[r2SCAN+rVV10] SiF4 on Si(100)-(2×1) where every dimer carries one NH2 on one atom and one H on the other, the NH2 always on the same side of the row, molecular adsorption, coverage 0.85 nm⁻²: adsorption-induced deformation energy of the surface = 0.26 eV, E_def(adsorbate) = 1.32 eV, interaction energy of adsorbate and substrate frozen in their adsorbed geometries = -2.24 eV, adsorption energy contribution from nonlocal vdW correlation = -0.25 eV, ΔZPVE upon adsorption = 0.02 eV, highest harmonic ν̃ of the adsorbate = 944 1/cm
[r2SCAN+rVV10] HF adsorbed on Cu(100), with half a layer of Cl in fourfold hollows (c(2×2)), molecular adsorption, coverage 0.99 nm⁻²: adsorption-induced deformation energy of the surface = 0.01 eV, E_def(adsorbate) = 0.00 eV, interaction energy of adsorbate and substrate frozen in their adsorbed geometries = -0.18 eV, adsorption energy contribution from nonlocal vdW correlation = -0.07 eV, ΔZPVE upon adsorption = 0.04 eV, highest harmonic ν̃ of the adsorbate = 3920 1/cm
[r2SCAN+rVV10] 3-hexyne adsorbed on α-cristobalite SiO2(101) with 4.9 single silanols per nm², molecular adsorption, coverage 0.61 nm⁻²: adsorption-induced deformation energy of the surface = 0.10 eV, E_def(adsorbate) = 0.01 eV, interaction energy of adsorbate and substrate frozen in their adsorbed geometries = -0.83 eV, adsorption energy contribution from nonlocal vdW correlation = -0.32 eV
[r2SCAN+rVV10] CF on an a-HfO2 surface with an OH density of 6.7 nm⁻², molecular adsorption, coverage 0.84 nm⁻² (remark: one small patch, and a learned potential made the glass; at best metastable, as a reacted form is lower in r2SCAN+rVV10; a bond of the surface opens): adsorption-induced deformation energy of the surface = 2.00 eV, E_def(adsorbate) = 0.25 eV, interaction energy of adsorbate and substrate frozen in their adsorbed geometries = -4.89 eV, adsorption energy contribution from nonlocal vdW correlation = -0.17 eV, ΔZPVE upon adsorption = 0.11 eV, highest harmonic ν̃ of the adsorbate = 1230 1/cm
[r2SCAN+rVV10] EtOH adsorbed on bare rutile TiO2(110), molecular adsorption, coverage 0.87 nm⁻²: adsorption-induced deformation energy of the surface = 0.31 eV, E_def(adsorbate) = 0.10 eV, interaction energy of adsorbate and substrate frozen in their adsorbed geometries = -1.88 eV, adsorption energy contribution from nonlocal vdW correlation = -0.33 eV
[r2SCAN+rVV10] Mo(CO)6 adsorbed on Si0.5Ge0.5(100)-(2×1), with one H on each dimer atom, coverage 0.82 per nm², intact (remark: one random arrangement of the alloy): adsorption-induced deformation energy of the surface = 0.00 eV, E_def(adsorbate) = 0.00 eV, interaction energy of adsorbate and substrate frozen in their adsorbed geometries = -0.43 eV, adsorption energy contribution from nonlocal vdW correlation = -0.35 eV
[r2SCAN+rVV10] HfCl4 adsorbed on graphite(0001), molecular adsorption, coverage 0.77 nm⁻²: adsorption-induced deformation energy of the surface = 0.00 eV, E_def(adsorbate) = 0.00 eV, interaction energy of adsorbate and substrate frozen in their adsorbed geometries = -0.48 eV, adsorption energy contribution from nonlocal vdW correlation = -0.36 eV, ΔZPVE upon adsorption = 0.01 eV, highest harmonic ν̃ of the adsorbate = 397 1/cm
[r2SCAN+rVV10] CF2 on Ge(100)-(2×1) where every dimer carries one OH on one atom and one H on the other, the OH always on the same side of the row, molecular adsorption, coverage 0.78 nm⁻² (remark: at best metastable, as a reacted form is lower in r2SCAN+rVV10): adsorption-induced deformation energy of the surface = 0.04 eV, E_def(adsorbate) = 0.00 eV, interaction energy of adsorbate and substrate frozen in their adsorbed geometries = -0.51 eV, adsorption energy contribution from nonlocal vdW correlation = -0.13 eV, ΔZPVE upon adsorption = 0.04 eV, highest harmonic ν̃ of the adsorbate = 1229 1/cm
[r2SCAN+rVV10] NF3 on fluorinated α-Al2O3(0001) with 15.3 bridging F/nm², molecular adsorption, coverage 0.73 nm⁻²: adsorption-induced deformation energy of the surface = 0.00 eV, E_def(adsorbate) = 0.00 eV, interaction energy of adsorbate and substrate frozen in their adsorbed geometries = -0.19 eV, adsorption energy contribution from nonlocal vdW correlation = -0.14 eV, ΔZPVE upon adsorption = 0.01 eV, highest harmonic ν̃ of the adsorbate = 1044 1/cm
[r2SCAN+rVV10] benzene adsorbed on bare Ir(111), molecular adsorption, coverage 0.98 nm⁻²: adsorption-induced deformation energy of the surface = 0.43 eV, E_def(adsorbate) = 1.87 eV, interaction energy of adsorbate and substrate frozen in their adsorbed geometries = -4.71 eV, adsorption energy contribution from nonlocal vdW correlation = -0.76 eV
[r2SCAN+rVV10] AsH3 adsorbed on the hydroxylated monoclinic ZrO2 (-111) surface (4.5 bridging OH/nm²), molecular adsorption, coverage 0.75 nm⁻²: adsorption-induced deformation energy of the surface = 0.05 eV, E_def(adsorbate) = 0.02 eV, interaction energy of adsorbate and substrate frozen in their adsorbed geometries = -0.60 eV, adsorption energy contribution from nonlocal vdW correlation = -0.21 eV, ΔZPVE upon adsorption = 0.05 eV, highest harmonic ν̃ of the adsorbate = 2248 1/cm
[r2SCAN+rVV10] N2O adsorbed on bare MgO(100), coverage 0.71 per nm², intact: adsorption-induced deformation energy of the surface = 0.01 eV, E_def(adsorbate) = 0.00 eV, interaction energy of adsorbate and substrate frozen in their adsorbed geometries = -0.34 eV, adsorption energy contribution from nonlocal vdW correlation = -0.14 eV, ΔZPVE upon adsorption = 0.02 eV, highest harmonic ν̃ of the adsorbate = 2345 1/cm
[r2SCAN+rVV10] Pt(MeCp)Me3 adsorbed on bare β-Ga2O3(010), molecular adsorption, coverage 0.73 nm⁻² (remark: partly dissociated, with a bond stretched by over 18%; the surface is metastable, as it has a lower form): adsorption-induced deformation energy of the surface = 0.90 eV, E_def(adsorbate) = 2.78 eV, interaction energy of adsorbate and substrate frozen in their adsorbed geometries = -5.39 eV, adsorption energy contribution from nonlocal vdW correlation = -0.72 eV
[r2SCAN+rVV10] HfCl4 adsorbate on the clean (111) surface of rhodium, molecular adsorption, coverage 1.01 nm⁻²: adsorption-induced deformation energy of the surface = 0.17 eV, E_def(adsorbate) = 2.77 eV, interaction energy of adsorbate and substrate frozen in their adsorbed geometries = -5.63 eV, adsorption energy contribution from nonlocal vdW correlation = -0.80 eV, ΔZPVE upon adsorption = 0.01 eV, highest harmonic ν̃ of the adsorbate = 355 1/cm
[r2SCAN+rVV10] clean amorphous InGaZnO4 with adsorbed OH, molecular adsorption, coverage 0.86 nm⁻² (remark: the gap nearly closes, so it's sensitive to the cell and method; one small patch, and a learned potential made the glass): adsorption-induced deformation energy of the surface = 1.61 eV, E_def(adsorbate) = 0.01 eV, interaction energy of adsorbate and substrate frozen in their adsorbed geometries = -3.56 eV, adsorption energy contribution from nonlocal vdW correlation = -0.08 eV, ΔZPVE upon adsorption = 0.14 eV, highest harmonic ν̃ of the adsorbate = 3849 1/cm
[r2SCAN+rVV10] EtCOOH adsorbed on β-Si3N4(0001) with 6.0 NH2 and 6.0 NH per nm², molecular adsorption, coverage 0.67 nm⁻²: adsorption-induced deformation energy of the surface = 0.17 eV, E_def(adsorbate) = 0.24 eV, interaction energy of adsorbate and substrate frozen in their adsorbed geometries = -1.19 eV, adsorption energy contribution from nonlocal vdW correlation = -0.25 eV
[r2SCAN+rVV10] atomic H adsorbed on Pt(111), with a quarter layer of O in fcc hollows (2×2), adsorbate surface density 0.94 × 10¹⁸ m⁻² (remark: the program warned about an electronic state): adsorption-induced deformation energy of the surface = 0.04 eV, interaction energy of adsorbate and substrate frozen in their adsorbed geometries = -2.85 eV, adsorption energy contribution from nonlocal vdW correlation = -0.04 eV, ΔZPVE upon adsorption = 0.20 eV, highest harmonic ν̃ of the adsorbate = 2276 1/cm
[r2SCAN+rVV10] WF6 adsorbate on a bare β-Mo2N(001) slab, molecular adsorption, coverage 0.69 nm⁻² (remark: the surface is metastable, as it has a lower form): adsorption-induced deformation energy of the surface = 0.63 eV, E_def(adsorbate) = 5.25 eV, interaction energy of adsorbate and substrate frozen in their adsorbed geometries = -9.29 eV, adsorption energy contribution from nonlocal vdW correlation = -0.59 eV
[r2SCAN+rVV10] atomic N adsorbed on Ru(0001), with a quarter layer of O in hcp hollows (2×2), adsorbate surface density 0.99 × 10¹⁸ m⁻²: adsorption-induced deformation energy of the surface = 0.34 eV, interaction energy of adsorbate and substrate frozen in their adsorbed geometries = -5.65 eV, adsorption energy contribution from nonlocal vdW correlation = -0.14 eV, ΔZPVE upon adsorption = 0.10 eV, highest harmonic ν̃ of the adsorbate = 587 1/cm
[r2SCAN+rVV10] CO on clean In0.5Ga0.5As(110), molecular adsorption, coverage 0.69 nm⁻² (remark: the alloy is an ordered stand-in): adsorption-induced deformation energy of the surface = 0.06 eV, E_def(adsorbate) = 0.00 eV, interaction energy of adsorbate and substrate frozen in their adsorbed geometries = -0.51 eV, adsorption energy contribution from nonlocal vdW correlation = -0.11 eV, ΔZPVE upon adsorption = 0.05 eV, highest harmonic ν̃ of the adsorbate = 2163 1/cm
[r2SCAN+rVV10] 2,4-pentanedione (enol form) adsorbed on the bare (10-10) surface of GaN, molecular adsorption, coverage 1.01 nm⁻² (remark: at best metastable, as a reacted form is lower in r2SCAN+rVV10): adsorption-induced deformation energy of the surface = 0.81 eV, E_def(adsorbate) = 3.14 eV, interaction energy of adsorbate and substrate frozen in their adsorbed geometries = -6.47 eV, adsorption energy contribution from nonlocal vdW correlation = -0.56 eV
[r2SCAN+rVV10] pyridine adsorbed on hydroxylated bixbyite Y2O3(111), with 3.1 bridging OH per nm², coverage 0.52 per nm², intact: adsorption-induced deformation energy of the surface = 0.16 eV, E_def(adsorbate) = 0.01 eV, interaction energy of adsorbate and substrate frozen in their adsorbed geometries = -1.27 eV, adsorption energy contribution from nonlocal vdW correlation = -0.39 eV
[r2SCAN+rVV10] substrate-free MoS2 monolayer with sulfur vacancies on 1/16 of its top-face S sites and adsorbed TaCl5, molecular adsorption, coverage 0.72 nm⁻²: adsorption-induced deformation energy of the surface = 0.01 eV, E_def(adsorbate) = 0.13 eV, interaction energy of adsorbate and substrate frozen in their adsorbed geometries = -0.71 eV, adsorption energy contribution from nonlocal vdW correlation = -0.48 eV, ΔZPVE upon adsorption = 0.01 eV, highest harmonic ν̃ of the adsorbate = 419 1/cm
[r2SCAN+rVV10] PhSH adsorbed on W(110), with half a layer of O in threefold hollows (2×1), molecular adsorption, coverage 0.88 nm⁻²: adsorption-induced deformation energy of the surface = 0.18 eV, E_def(adsorbate) = 0.03 eV, interaction energy of adsorbate and substrate frozen in their adsorbed geometries = -1.54 eV, adsorption energy contribution from nonlocal vdW correlation = -0.62 eV